DFT results

crystal  space group  system  functional  remark  result  experimental value
(11-20) PbMn2Cl6 surface  #162  6.4 Å film  r²SCAN+rVV10  doubtful: the result may have an error that comes from the set-up or the analysis  largest atomic spin magnetic moment 4.475 μ_B  -
Na3VBr6  C2  (100) surface, 13.4 Å film  HSE06 hybrid DFT  -  largest atomic spin magnetic moment 1.938 μ_B  -
TmAl3B4O12  #155  -  PBEsol+SOC  doubtful  largest atomic spin magnetic moment 1.630 μ_B; largest orbital moment magnitude on any atom 2.815 μ_B  -
Zr3TiO8  #215  Ti-site Nb, 1 in 4  r2SCAN meta-GGA  doubtful: the run may have ended in a false, metastable or unconverged electronic or spin state  largest atomic spin magnetic moment 0.494 μ_B  -
Tl2ReCl6  Fm-3m  (111) surface, 16.9 Å film  BLYP  not the ground state  largest atomic spin magnetic moment 2.101 μ_B  -
orthorhombic YFeO3  #62  -  HSE06 hybrid DFT  doubtful: the run may have ended in a false, metastable or unconverged electronic or spin state  largest atomic spin magnetic moment 2.709 μ_B  -
MnSeO4  #62  -  DFT (PBEsol)  not the ground state  largest atomic spin magnetic moment 4.170 μ_B  ordered moment 4.95 μB (β, ZnSO4 type, for Mn, 5 K, neutron diffraction)
SmMoO4  #141  -  HSE06 hybrid DFT  -  largest atomic spin magnetic moment 5.071 μ_B  -
EuI2  #62  -  HISS  -  largest atomic spin magnetic moment 6.984 μ_B  -
(010) TbTaO4 surface  #15  10.9 Å film  HSE12  -  largest atomic spin magnetic moment 5.918 μ_B  -
GdCuO2  #194  -  DFT (PBEsol)  -  largest atomic spin magnetic moment 6.776 μ_B  -
Np2Se5  #137  -  optB86b-vdW+SOC  doubtful: the k-mesh, or the interpolation on it, may be too coarse  largest atomic spin magnetic moment 2.969 μ_B  -
(001) Ca2MnN3 surface  #2  11.5 Å film  HSE06 hybrid DFT  -  largest atomic spin magnetic moment 1.389 μ_B  -
MoOCl3  #5  -  rVV10  doubtful: the result may have an error that comes from the set-up or the analysis  largest atomic spin magnetic moment 0.457 μ_B  -
Ba3MgTa2O9  P-3m1  Mo substituting for Ta, 1 in 6  r2SCAN meta-GGA  doubtful: differences from other cells or methods may come from unequal k-meshes, smearings or other settings  largest atomic spin magnetic moment 0.541 μ_B  -
NaBaHfNbO6  #216  Nb-site W, 1 in 4  DFT (PBEsol)  doubtful  largest atomic spin magnetic moment 0.066 μ_B  -